According to hybrid DFT (HSE06), AlB4N5 (I-4m2, no. 119) (pressure: 7.5 GPa) has a calculated Eg (direct) of 5.115 eV.